Calculated properties

Within r2SCAN, Ti5MnCo6 (Cmmm) is found to have a density of 6.85 g/cm³, an energy above competing phases of 3 meV/atom, a cohesive energy of 4.99 eV/atom and a states at Fermi level of 0.46 per eV per atom.
Ag16Cd8IrSi7O32 (P1) was studied in r2SCAN, where its density equals 6.70 g/cm³, its energy above competing phases equals 102 meV/atom, its cohesive energy equals 4.23 eV/atom and its states at Fermi level equals 0.07 per eV per atom.
FeCo6Al5 (P-3m1) was studied in r2SCAN, where its density equals 6.64 g/cm³, its energy above competing phases equals 20 meV/atom, its cohesive energy equals 4.71 eV/atom and its states at Fermi level equals 0.35 per eV per atom.
Within r2SCAN+U, V(SO4)2 (P1) is found to have a density of 2.82 g/cm³ and an energy above competing phases of 18 meV/atom.
Within r2SCAN+U, Na4CoO3 (Cc) is found to have a density of 2.85 g/cm³ and an energy above competing phases of 0 meV/atom.
Zr12Sn3MoO32 (I-43m) was studied in r2SCAN, where its density equals 6.37 g/cm³, its energy above competing phases equals 54 meV/atom and its cohesive energy equals 6.87 eV/atom.
Within r2SCAN+rVV10, Cu8Cd4Sn3TaTe8Se8 (Imm2) is found to have a density of 6.13 g/cm³, an energy above competing phases of 106 meV/atom and a cohesive energy of 3.39 eV/atom.
Within r2SCAN+rVV10, Ni3In2Se2 (R-3m) is found to have a density of 7.94 g/cm³, an energy above competing phases of 0 meV/atom, a cohesive energy of 4.01 eV/atom and a states at Fermi level of 0.53 per eV per atom.
Within rev-vdW-DF2, ZrSe3 (P2_1/m) is found to have a density of 5.71 g/cm³ and an energy above competing phases of -55 meV/atom.
Within HSEsol, CoTe7Se8O32 (P1) is found to have a density of 4.76 g/cm³ and an energy above competing phases of 45 meV/atom.
Within r2SCAN, Mg4PdGa3 (Pmm2) is found to have a density of 4.71 g/cm³, an energy above competing phases of 30 meV/atom, a cohesive energy of 2.74 eV/atom and a states at Fermi level of 0.30 per eV per atom.
Within r2SCAN, Pb3(AsO4)2 (P2_1/c) is found to have a density of 7.46 g/cm³, an energy above competing phases of -62 meV/atom and a cohesive energy of 4.26 eV/atom. In the lab, Pb3(AsO4)2 (P21/c) shows a density of 7.8 g/cm³.
Within r2SCAN, Ti24Al6BC18 (P-62m) (without spin polarization) is found to have a density of 4.38 g/cm³, a cohesive energy of 6.52 eV/atom and a states at Fermi level of 0.267 per eV per atom.
Within r2SCAN, Sr2In3Al (P3m1) is found to have a density of 5.28 g/cm³, an energy above competing phases of 16 meV/atom, a cohesive energy of 2.92 eV/atom and a states at Fermi level of 0.10 per eV per atom.
CdUF6 (Fm-3m) was studied in r2SCAN+rVV10, where its density equals 4.55 g/cm³, its energy above competing phases equals 143 meV/atom and its cohesive energy equals 4.93 eV/atom.
MgIn2GeN4 (Pmn2_1) was studied in r2SCAN, where its density equals 5.85 g/cm³, its energy above competing phases equals 13 meV/atom and its cohesive energy equals 4.10 eV/atom.
Within r2SCAN, β-Nb2C is found to have a density of 7.80 g/cm³, a cohesive energy of 7.40 eV/atom and a states at Fermi level of 0.367 per eV per atom. In experiments on Nb2C (Fe2N type, P63/mmc), the density is 7800 kg/m³. In experiments on Nb2C (hexagonal, P63/mmc), the cohesive energy is 8.1 eV per atom (atomization energy from thermochemical data at 298 K).
Within r2SCAN, Co19Si8B4 (C2) is found to have a density of 7.51 g/cm³, an energy above competing phases of -7 meV/atom, a cohesive energy of 5.23 eV/atom and a states at Fermi level of 0.29 per eV per atom.
Within r2SCAN+rVV10, Sc4ZrO (C2/c) is found to have a density of 4.04 g/cm³, an energy above competing phases of 28 meV/atom, a cohesive energy of 5.35 eV/atom and a states at Fermi level of 1.01 per eV per atom.
Within r2SCAN, MnIr2Zn (Fm-3m) is found to have a density of 15.43 g/cm³, an energy above competing phases of 15 meV/atom, a cohesive energy of 5.08 eV/atom and a states at Fermi level of 0.53 per eV per atom.
Cu16Zn7Sn8VS32 (P1) was studied in r2SCAN, where its density equals 4.57 g/cm³, its energy above competing phases equals 28 meV/atom and its cohesive energy equals 3.66 eV/atom.
Within r2SCAN, Ti2NiAl3 (P4/mmm) is found to have a density of 4.47 g/cm³, an energy above competing phases of 9 meV/atom, a cohesive energy of 4.67 eV/atom and a states at Fermi level of 0.47 per eV per atom.
Within r2SCAN, D019 ZrNi3 (P6_3/mmc) is found to have a density of 8.65 g/cm³, an energy above competing phases of -32 meV/atom, a cohesive energy of 5.35 eV/atom and a states at Fermi level of 0.33 per eV per atom. Experimentally, ZrNi3 (P63/mmc) has a density of 8.3 g/cm³.
Within r2SCAN, ZrAgIn (P-6m2) is found to have a density of 8.42 g/cm³, an energy above competing phases of 42 meV/atom, a cohesive energy of 3.90 eV/atom and a states at Fermi level of 0.29 per eV per atom.
Hf2ZnN (P6_3/mmc) was studied in r2SCAN, where its density equals 11.66 g/cm³, its energy above competing phases equals 96 meV/atom, its cohesive energy equals 5.79 eV/atom and its states at Fermi level equals 0.37 per eV per atom.
Ca2NiIr3 (R-3m) was studied in r2SCAN, where its density equals 11.63 g/cm³, its energy above competing phases equals 4 meV/atom, its cohesive energy equals 5.50 eV/atom and its states at Fermi level equals 0.56 per eV per atom.
Within r2SCAN+rVV10, CsLuHgTe3 (Cmcm) is found to have a density of 6.88 g/cm³, an energy above competing phases of -19 meV/atom and a cohesive energy of 3.40 eV/atom.
Within r2SCAN, Sc3Fe3InGa8 (Pm-3m) is found to have a density of 6.77 g/cm³, an energy above competing phases of 38 meV/atom, a cohesive energy of 3.81 eV/atom and a states at Fermi level of 0.41 per eV per atom.
Y5In2O2 (Imma) was studied in r2SCAN+rVV10, where its density equals 5.57 g/cm³, its energy above competing phases equals 80 meV/atom, its cohesive energy equals 5.34 eV/atom and its states at Fermi level equals 0.44 per eV per atom.
Within r2SCAN, NbSi15B8P8 (C2) is found to have a density of 2.86 g/cm³, an energy above competing phases of 154 meV/atom and a cohesive energy of 4.92 eV/atom.
Within r2SCAN, Ta2Cu (I4/mcm) is found to have a density of 14.86 g/cm³, a cohesive energy of 6.57 eV/atom and a states at Fermi level of 0.614 per eV per atom.
Within r2SCAN+rVV10, ZrSnF6 (P2/c) is found to have a density of 5.01 g/cm³, an energy above competing phases of -3 meV/atom and a cohesive energy of 5.32 eV/atom. When ZrSnF6 (phase not stated) is measured, the density is 4.21 g/cm³ (298 K).